Simulation summary

hybrid DFT (HSE06) gives Ca2Mg10AlIn2Ga in C2 (remark: doubtful: the cell and its end members may not have kept one structure) an E_mix (ref. CaMg5InGa and CaMg5AlIn, both C2/c) of 1.313 meV per atom.